Computed values

compound, symmetry, theory, result
ordered InP₀.₂Sb₀.₈, "R3m, #160", rMS-RPBEl, theoretical band gap 0.00 eV
Sr₂CaMgO₄, "I-4m2, #119", r²SCAN, heat of formation -2.88 eV/atom
Ca₂MgNBi, "P4/mmm, #123", GGA-PBEsol, GH 51.35 GPa; Young's modulus E in the Hill approximation 121.4 GPa; single-crystal elastic constant C11 127.9 GPa; single-crystal elastic constant C12 17.46 GPa; single-crystal elastic constant C13 40.44 GPa; single-crystal elastic constant C33 121.2 GPa
Nb2Zn, P4/nmm, MACE-MPA-0 (machine-learned potential), single-crystal elastic constant C44 30.83 GPa; ν (Hill average) 0.374; polycrystalline P-wave velocity 4.828 km s⁻¹; polycrystalline shear wave velocity 2.165 km s⁻¹; ΘD (elastic) 281.4 K
LiZn₂GaS₄, "I-42m, #121", GGA-PBEsol, ΘD (elastic) 346.6 K
TaTi₃CN, "Imm2, #44", r2SCAN+SOC, heat of formation -1.03 eV/atom
ScInAl2N4, P2/m, TM, volume 10.1 Å^3/atom
TlCdInI₂Br₄, "C2, #5", HSE, highest phonon frequency at q = 0 for the cell used in the calculation 168.6 cm^-1; mixing energy relative to TlCdInBr₆ and TlCdInI₆ in the P312 structure 0.756 meV/atom